DFT results

We ran rSCAN on a two-dimensional structure of InS and found that its mh* (harmonic average over directions) is 3.977 mₑ.
When Cs2PdTe2 (Pbam) is calculated with vdW-DF3-opt1, the mh* (harmonic average over directions) is 1.796 mₑ.
When a two-dimensional structure of MoSSe3W (P2_1/m) (1 ML) is calculated with rVV10, the mh* (harmonic average over directions) is 0.561 mₑ.
We ran MGGAC on GaMg2N4P (Pmn2_1) (remark: doubtful) and found that its mh* (harmonic average over directions) is 1.569 mₑ.
When AgZn2AlSe4 (Fmm2) is calculated with r²SCAN+D3(BJ), the mh* (harmonic average over directions) is 0.399 mₑ.
When Cd4MgS5 (I-4m2) is calculated with PBEsol, the mh* (harmonic average over directions) is 0.381 mₑ, the shear modulus (VRH average) is 17.66 GPa, the Hill-averaged Young's modulus is 48.28 GPa, the elastic stiffness c11 is 90.55 GPa and the elastic stiffness c12 is 38.01 GPa.
We ran rVV10 on a two-dimensional structure of In2S2Se (R-3m) (1 ML) and found that its mh* (harmonic average over directions) is 0.849 mₑ.
When CdCu2GeS3Se (Cm) is calculated with PBEsol (remark: doubtful: the gap is so narrow that the bands may be inverted), the mh* (harmonic average over directions) is 0.575 mₑ.
We ran TASK on CsLiMoO4 (P6_3) (remark: doubtful) and found that its mh* (harmonic average over directions) is 6.059 mₑ.
When BrI3Mg2 (Pm) is calculated with TASK, the mh* (harmonic average over directions) is 0.791 mₑ.
When Ba4Cl4Si (C2/m) is calculated with r2SCAN (remark: doubtful), the mh* (harmonic average over directions) is 0.947 mₑ.
When MgMoO4 (P4/nbm) is calculated with PBEsol, the mh* (harmonic average over directions) is 2.632 mₑ.
When InSbSn2Te5 (P2_1) is calculated with HSE06 (remark: doubtful: the k-points may have missed a band edge, or a crossing of bands), the mh* (harmonic average over directions) is 0.401 mₑ.
When As4TeS5 (Cm) is calculated with vdW-DF-C09, the mh* (harmonic average over directions) is 0.468 mₑ.
When a two-dimensional structure of PtS6SnTi (Cm) (2L) is calculated with r²SCAN+rVV10, the mh* (harmonic average over directions) is 0.373 mₑ.
We ran LDA on a sheet of Bi2O2BrI (P4mm) (1 layer) and found that its mh* (harmonic average over directions) is 0.452 mₑ.
When As2BiK4Mg4Sb (I4mm) is calculated with PBEsol (remark: doubtful), the mh* (harmonic average over directions) is 0.515 mₑ.
When GaInLi2S4 (I-4) is calculated with HSE06, the mh* (harmonic average over directions) is 0.688 mₑ.
When K2RbSb3Sn (Cm) is calculated with TASK, the mh* (harmonic average over directions) is 0.452 mₑ.
We ran HSE06 on Cd3HgS3Se (Amm2) and found that its mh* (harmonic average over directions) is 0.284 mₑ and its enthalpy of mixing ΔH_mix from the Amm2 end members Cd3HgS4 and Cd3HgSe4 is 0.975 meV/atom.
When Rb2PdH4 (I4/mmm) is calculated with r2SCAN (remark: doubtful), the mh* (harmonic average over directions) is 7.457 mₑ.
We ran PBEsol on HgMgS2 (Cm) and found that its mh* (harmonic average over directions) is 0.388 mₑ, its shear modulus (VRH average) is 16.71 GPa, its Hill-averaged Young's modulus is 45.74 GPa, its ν (Hill average) is 0.369 and its polycrystalline longitudinal sound velocity is 3.996 km/s.
When La2O4SSc2Se (Amm2) is calculated with r2SCAN (remark: doubtful), the mh* (harmonic average over directions) is 0.669 mₑ.
We ran OFR2 on NbO7Y3 (C222_1) and found that its mh* (harmonic average over directions) is 1.894 mₑ.
We ran PBEsol+D3(BJ) on Bi2InSSbTe5 (Pm) (remark: doubtful: the gap is so narrow that the bands may be inverted) and found that its mh* (harmonic average over directions) is 0.243 mₑ.
We ran LDA on a sheet of PbSnTe2 (Amm2) (1 layer) and found that its mh* (harmonic average over directions) is 0.086 mₑ.
When Br4Cs2I2Sn (I4/mmm) is calculated with HISS (remark: doubtful), the mh* (harmonic average over directions) is 1.087 mₑ.
When Cu4Mo3O14W (P1) is calculated with r2SCAN, the mh* (harmonic average over directions) is 2.020 mₑ and the enthalpy of mixing ΔH_mix from the P-1 end members Cu2Mo2O7 and Cu2W2O7 is -2.502 meV/atom.
We ran r2SCAN on CdCu2GeS3Te (Cm) and found that its mh* (harmonic average over directions) is 0.331 mₑ.
When CsRbNb2N4 (F-43m) is calculated with r2SCAN (remark: doubtful), the mh* (harmonic average over directions) is 0.505 mₑ.
When BaCa2O12SrTi2Zr2 (R3m) is calculated with r2SCAN, the mh* (harmonic average over directions) is 1.409 mₑ.
When Ca3Ga4P8Sr3 (C2) is calculated with LDA, the mh* (harmonic average over directions) is 0.295 mₑ.